First-principles data

With PBEsol on HSE06+D3(BJ) geometries, we obtain for the mean line of the regular B atoms inside the h-BN in a stack of h-BN on monolayer MoS2 (remark: one small model of the interface) a SD of the initial-state B 1s CLS over atomic sites of 0.00 eV.